Crystal & Case & Method & Remark & (0/-2) charge transition level above the VBM of monolayer WSe2 [eV] & (-1/-2) charge transition level above the VBM of monolayer WSe2 [eV] \\
\hline
interstitial O near the interface of amorphous HfO2 on monolayer WSe2 & 0.2 Å into the monolayer WSe2 from interface 1, bonded to 1 Hf + 1 Se at charge 0, bonded to 3 Hf at charge -2 & r2SCAN+rVV10 & one site in one model; one charge is only metastable; the defect moves or rebonds away from this site; not converged with the cell's size; its depth differs with its charge; the same calculation in HSE06 missed its lab check & -0.43 & -1.69 \\